Computed values

* MoBr6 in P-31m, at 1.5 GPa: r²SCAN+D3(BJ) change in volume -6.929 %
* h-magnesium oxide, under an applied pressure of 8 GPa: r2SCAN meta-GGA change in volume -4.980 %